DFT results

Compound; Case; Method; Remark; ¹¹⁵In isotropic hyperfine constant [MHz]; ¹¹⁵In anisotropic HF coupling A_aniso (A∥ = A_iso + 2A_aniso) [MHz]
indium monophosphide; In on the P site, charge 0, spin 1, about C3v symmetry, nucleus: In with 4 P at 2.54 to 2.56 Å, 6.56 Å from the atom with the most spin, mean of 3 alike; r2SCAN on HSE06 geometries; "the isotropic part lacks core polarization; in a test radical the isotropic part was over 25% off the all-electron value"; 16.2; 2.19